Relaxed structures from a DFT study of an SnS-type monolayer of PbGeSSe (Ge and Se above, Pb and S below)

They can include metastable forms, forms that only their symmetry keeps from distorting, and reference structures, such as a clean host or a free molecule. Many lattices were held, and may come from another functional.

A free-standing sheet (1 Ge, 1 Pb, 1 S and 1 Se atoms), relaxed in r2SCAN+rVV10 with the lattice free:
4
Lattice="4.321 0 0 0 4.0311 0 0 0 17" pbc="T T F"
Pb 2.5 2.016 7.134
S 0.115 0 7.449
Ge 0.389 0 9.821
Se 2.102 2.016 9.866

A free-standing sheet (1 Ge, 1 Pb, 1 S and 1 Se atoms), relaxed in r2SCAN+rVV10:
4
Lattice="4.321 0 0 0 4.0311 0 0 0 17" pbc="T T F"
Pb 2.357 2.016 7.166
S 0.196 0 7.426
Ge 0.196 0 9.781
Se 2.357 2.016 9.896

A free-standing sheet (1 Ge, 1 Pb, 1 S and 1 Se atoms), relaxed in r2SCAN+rVV10:
4
Lattice="4.321 0 0 0 4.0311 0 0 0 17" pbc="T T F"
Pb 2.501 2.016 7.134
S 0.114 0 7.449
Ge 0.389 0 9.821
Se 2.102 2.016 9.866

A free-standing sheet (1 Ge, 1 Pb, 1 S and 1 Se atoms), relaxed in r2SCAN+rVV10:
4
Lattice="4.321 0 0 0 4.0311 0 0 0 17" pbc="T T F"
S 0.946 0 6.969
Pb 2.674 2.016 7.587
Ge 0.093 0 9.258
Se 1.393 2.016 10.187

A free-standing sheet (1 Ge, 1 Pb, 1 S and 1 Se atoms), relaxed in r2SCAN+rVV10 with the lattice free:
4
Lattice="4.1186 0 0 0 4.1186 0 0 0 17" pbc="T T F"
Pb 2.246 2.059 7.143
S 0.187 0 7.437
Ge 0.187 0 9.801
Se 2.246 2.059 9.889

A free-standing sheet (1 Ge, 1 Pb, 1 S and 1 Se atoms), relaxed in r2SCAN+rVV10 with the lattice free:
4
Lattice="4.1528 0.0264 0 0.0264 4.1528 0 0 0 17" pbc="T T F"
Pb 2.334 2.146 7.141
S 0.174 4.113 7.438
Ge 0.313 0.126 9.809
Se 2.14 1.952 9.882

A free-standing sheet (1 Ge, 1 Pb, 1 S and 1 Se atoms), relaxed in r2SCAN+rVV10:
4
Lattice="4.321 0 0 0 4.0311 0 0 0 17" pbc="T T F"
Pb 2.357 2.079 7.156
S 0.196 3.99 7.433
Ge 0.196 0.163 9.795
Se 2.357 1.831 9.886

A free-standing sheet (1 Ge, 1 Pb, 1 S and 1 Se atoms), relaxed in r2SCAN+rVV10 while held at one point of the path of reversal:
4
Lattice="4.321 0 0 0 4.0311 0 0 0 17" pbc="T T F"
Pb 2.232 2.003 7.143
S 0.182 0.008 7.439
Ge 0.413 4.001 9.808
Se 2.28 2.05 9.885

A free-standing sheet (1 Ge, 1 Pb, 1 S and 1 Se atoms), relaxed in r2SCAN+rVV10:
4
Lattice="4.321 0 0 0 4.0311 0 0 0 17" pbc="T T F"
Pb 2.214 2.016 7.134
S 0.279 0 7.449
Ge 0.002 0 9.821
Se 2.61 2.016 9.866

A free-standing sheet (1 Ge, 1 Pb, 1 S and 1 Se atoms), relaxed in r2SCAN with the lattice free:
4
Lattice="4.3912 0 0 0 4.0342 0 0 0 17" pbc="T T F"
Pb 2.574 2.017 7.07
S 0.102 0 7.383
Ge 0.404 0 9.754
Se 2.109 2.017 9.794

A free-standing sheet (1 Ge, 1 Pb, 1 S and 1 Se atoms), relaxed in r2SCAN:
4
Lattice="4.3912 0 0 0 4.0342 0 0 0 17" pbc="T T F"
Pb 2.395 2.017 7.179
S 0.2 0 7.42
Ge 0.2 0 9.771
Se 2.395 2.017 9.902

A free-standing sheet (1 Ge, 1 Pb, 1 S and 1 Se atoms), relaxed in r2SCAN:
4
Lattice="4.3912 0 0 0 4.0342 0 0 0 17" pbc="T T F"
Pb 2.574 2.017 7.138
S 0.102 0 7.451
Ge 0.403 0 9.823
Se 2.11 2.017 9.861

A free-standing sheet (1 Ge, 1 Pb, 1 S and 1 Se atoms), relaxed in r2SCAN:
4
Lattice="4.3912 0 0 0 4.0342 0 0 0 17" pbc="T T F"
S 0.979 0 6.973
Pb 2.705 2.017 7.602
Ge 0.106 0 9.241
Se 1.4 2.017 10.184

A free-standing sheet (1 Ge, 1 Pb, 1 S and 1 Se atoms), relaxed in r2SCAN with the lattice free:
4
Lattice="4.138 0 0 0 4.138 0 0 0 17" pbc="T T F"
Pb 2.257 2.069 7.149
S 0.188 0 7.434
Ge 0.188 0 9.797
Se 2.257 2.069 9.893

A free-standing sheet (1 Ge, 1 Pb, 1 S and 1 Se atoms), relaxed in r2SCAN with the lattice free:
4
Lattice="4.1785 0.0316 0 0.0316 4.1785 0 0 0 17" pbc="T T F"
Pb 2.363 2.174 7.147
S 0.177 4.135 7.435
Ge 0.319 0.131 9.806
Se 2.143 1.954 9.885

A free-standing sheet (1 Ge, 1 Pb, 1 S and 1 Se atoms), relaxed in r2SCAN:
4
Lattice="4.3912 0 0 0 4.0342 0 0 0 17" pbc="T T F"
Pb 2.395 2.095 7.168
S 0.2 3.992 7.429
Ge 0.2 0.169 9.787
Se 2.395 1.813 9.889

A free-standing sheet (1 Ge, 1 Pb, 1 S and 1 Se atoms), relaxed in r2SCAN while held at one point of the path of reversal:
4
Lattice="4.3912 0 0 0 4.0342 0 0 0 17" pbc="T T F"
Pb 2.187 2.018 7.136
S 0.206 0 7.449
Ge 0.482 4.034 9.822
Se 2.315 2.017 9.881

A free-standing sheet (1 Ge, 1 Pb, 1 S and 1 Se atoms), relaxed in r2SCAN:
4
Lattice="4.3912 0 0 0 4.0342 0 0 0 17" pbc="T T F"
Pb 2.217 2.017 7.137
S 0.298 0 7.451
Ge 4.386 0 9.822
Se 2.68 2.017 9.862

A free-standing sheet (1 Ge, 1 Pb, 1 S and 1 Se atoms), relaxed in PBEsol with the lattice free:
4
Lattice="4.1678 0 0 0 4.0514 0 0 0 17" pbc="T T F"
Pb 2.335 2.026 7.103
S 0.146 0 7.331
Ge 0.339 0 9.713
Se 2.106 2.026 9.852

A free-standing sheet (1 Ge, 1 Pb, 1 S and 1 Se atoms), relaxed in PBEsol:
4
Lattice="4.1678 0 0 0 4.0514 0 0 0 17" pbc="T T F"
Pb 2.273 2.026 7.138
S 0.189 0 7.349
Ge 0.189 0 9.72
Se 2.273 2.026 9.882

A free-standing sheet (1 Ge, 1 Pb, 1 S and 1 Se atoms), relaxed in PBEsol:
4
Lattice="4.1678 0 0 0 4.0514 0 0 0 17" pbc="T T F"
Pb 2.335 2.026 7.126
S 0.146 0 7.354
Ge 0.338 0 9.735
Se 2.106 2.026 9.874

A free-standing sheet (1 Ge, 1 Pb, 1 S and 1 Se atoms), relaxed in PBEsol:
4
Lattice="4.1678 0 0 0 4.0514 0 0 0 17" pbc="T T F"
S 0.854 0 6.97
Pb 2.588 2.026 7.534
Ge 0.065 0 9.318
Se 1.419 2.026 10.177

A free-standing sheet (1 Ge, 1 Pb, 1 S and 1 Se atoms), relaxed in PBEsol with the lattice free:
4
Lattice="4.0848 0 0 0 4.0848 0 0 0 17" pbc="T T F"
Pb 2.228 2.042 7.13
S 0.186 0 7.352
Ge 0.186 0 9.727
Se 2.228 2.042 9.88

A free-standing sheet (1 Ge, 1 Pb, 1 S and 1 Se atoms), relaxed in PBEsol with the lattice free:
4
Lattice="4.1037 0.0167 0 0.0167 4.1037 0 0 0 17" pbc="T T F"
Pb 2.279 2.094 7.127
S 0.176 4.077 7.352
Ge 0.284 0.098 9.733
Se 2.144 1.958 9.877

A free-standing sheet (1 Ge, 1 Pb, 1 S and 1 Se atoms), relaxed in PBEsol:
4
Lattice="4.1678 0 0 0 4.0514 0 0 0 17" pbc="T T F"
Pb 2.273 2.065 7.131
S 0.189 4.019 7.351
Ge 0.189 0.129 9.729
Se 2.273 1.89 9.878

A free-standing sheet (1 Ge, 1 Pb, 1 S and 1 Se atoms), relaxed in PBEsol while held at one point of the path of reversal:
4
Lattice="4.1678 0 0 0 4.0514 0 0 0 17" pbc="T T F"
Pb 2.299 2.02 7.14
S 0.155 0.006 7.361
Ge 0.318 4.03 9.74
Se 2.153 2.048 9.887

A free-standing sheet (1 Ge, 1 Pb, 1 S and 1 Se atoms), relaxed in PBEsol:
4
Lattice="4.1678 0 0 0 4.0514 0 0 0 17" pbc="T T F"
Pb 2.212 2.026 7.126
S 0.233 0 7.354
Ge 0.04 0 9.735
Se 2.441 2.026 9.874

A free-standing sheet (1 Ge, 1 Pb, 1 S and 1 Se atoms), relaxed in LDA with the lattice free:
4
Lattice="4.1177 0 0 0 4.0153 0 0 0 17" pbc="T T F"
Pb 2.301 2.008 7.098
S 0.144 0 7.35
Ge 0.328 0 9.717
Se 2.093 2.008 9.836

A free-standing sheet (1 Ge, 1 Pb, 1 S and 1 Se atoms), relaxed in LDA:
4
Lattice="4.1177 0 0 0 4.0153 0 0 0 17" pbc="T T F"
Pb 2.246 2.008 7.142
S 0.187 0 7.378
Ge 0.187 0 9.737
Se 2.246 2.008 9.876

A free-standing sheet (1 Ge, 1 Pb, 1 S and 1 Se atoms), relaxed in LDA:
4
Lattice="4.1177 0 0 0 4.0153 0 0 0 17" pbc="T T F"
Pb 2.301 2.008 7.131
S 0.144 0 7.382
Ge 0.327 0 9.75
Se 2.094 2.008 9.869

A free-standing sheet (1 Ge, 1 Pb, 1 S and 1 Se atoms), relaxed in LDA:
4
Lattice="4.1177 0 0 0 4.0153 0 0 0 17" pbc="T T F"
S 0.839 0 6.983
Pb 2.572 2.008 7.531
Ge 0.048 0 9.324
Se 1.408 2.008 10.162

A free-standing sheet (1 Ge, 1 Pb, 1 S and 1 Se atoms), relaxed in LDA with the lattice free:
4
Lattice="4.0462 0 0 0 4.0462 0 0 0 17" pbc="T T F"
Pb 2.207 2.023 7.134
S 0.184 0 7.382
Ge 0.184 0 9.743
Se 2.207 2.023 9.874

A free-standing sheet (1 Ge, 1 Pb, 1 S and 1 Se atoms), relaxed in LDA with the lattice free:
4
Lattice="4.0618 0.0139 0 0.0139 4.0618 0 0 0 17" pbc="T T F"
Pb 2.252 2.068 7.132
S 0.171 4.035 7.381
Ge 0.275 0.091 9.748
Se 2.129 1.945 9.871

A free-standing sheet (1 Ge, 1 Pb, 1 S and 1 Se atoms), relaxed in LDA:
4
Lattice="4.1177 0 0 0 4.0153 0 0 0 17" pbc="T T F"
Pb 2.246 2.043 7.135
S 0.187 3.982 7.38
Ge 0.187 0.121 9.745
Se 2.246 1.884 9.872

A free-standing sheet (1 Ge, 1 Pb, 1 S and 1 Se atoms), relaxed in LDA while held at one point of the path of reversal:
4
Lattice="4.1177 0 0 0 4.0153 0 0 0 17" pbc="T T F"
Pb 2.278 2.006 7.144
S 0.151 0 7.393
Ge 0.311 0.001 9.758
Se 2.126 2.008 9.882

A free-standing sheet (1 Ge, 1 Pb, 1 S and 1 Se atoms), relaxed in LDA:
4
Lattice="4.1177 0 0 0 4.0153 0 0 0 17" pbc="T T F"
Pb 2.191 2.008 7.131
S 0.23 0 7.383
Ge 0.047 0 9.75
Se 2.399 2.008 9.869

A free-standing sheet (4 Ge, 4 Pb, 4 S and 4 Se atoms), loosely relaxed in r2SCAN+rVV10:
16
Lattice="8.6419 0 0 0 8.0623 0 0 0 17" pbc="T T F"
Pb 2.559 2.06 7.136
Pb 6.716 2.06 7.135
Pb 2.395 6.091 7.135
Pb 6.88 6.092 7.136
S 0.316 0.019 7.405
S 4.636 0.077 7.407
S 4.637 4.05 7.405
S 0.315 4.108 7.407
Ge 0.315 0.268 9.78
Ge 0.313 3.854 9.781
Ge 4.636 4.299 9.78
Ge 4.634 7.885 9.781
Se 2.231 2.063 9.874
Se 7.04 2.061 9.873
Se 2.719 6.092 9.873
Se 6.552 6.094 9.874

A free-standing sheet (4 Ge, 4 Pb, 4 S and 4 Se atoms), loosely relaxed in r2SCAN+rVV10:
16
Lattice="8.6419 0 0 0 8.0623 0 0 0 17" pbc="T T F"
Pb 2.281 1.948 7.13
Pb 6.659 1.881 7.128
Pb 2.338 5.912 7.128
Pb 6.601 5.979 7.13
S 0.271 0.01 7.411
S 0.313 3.954 7.439
S 4.592 4.041 7.411
S 4.634 7.985 7.439
Ge 4.607 3.778 9.788
Ge 8.614 3.954 9.815
Ge 0.286 7.809 9.788
Ge 4.293 7.985 9.815
Se 2.738 1.981 9.867
Se 6.695 2.162 9.862
Se 7.059 6.012 9.867
Se 2.374 6.193 9.862
